crystal; case; method; remark; lower bound on log10 of the ratio of uptake rates, Mo(110) to SiO2, at 150 °C; lower bound on log10 of the ratio of uptake rates, Mo(110) to SiO2, at 250 °C; lower bound on log10 of the ratio of uptake rates, Mo(110) to SiO2, at 350 °C; log10(uptake rate on Mo(110) / uptake rate on SiO2) at 150 °C, upper limit; log10(uptake rate on Mo(110) / uptake rate on SiO2) at 250 °C, upper limit; log10(uptake rate on Mo(110) / uptake rate on SiO2) at 350 °C, upper limit
bare Mo(110) as against amorphous SiO2 with 4.1 × 10¹⁴ OH/cm²; "initial uptake of Mo(C6H6)2 after the inhibitor acetylacetone (enol) (100 Pa; a full layer wherever it stays), partial pressure of the precursor: 10 Pa"; transition-state theory on optB88-vdW//r2SCAN+rVV10 (no better than guessing on published processes); "r2SCAN+rVV10 missed its lab check on sticking probabilities; first steps on ideal surfaces, not a film's selectivity; one patch of a glass that a learned potential made; the limits are for a further step that takes 1 s or no time; the slab has a lower form; this approach missed its lab check on selectivity; uptake on Mo(110) is rough; uptake on SiO2 may be too low"; -21.5; -17.1; -13.9; -18.1; -11.4; -6.8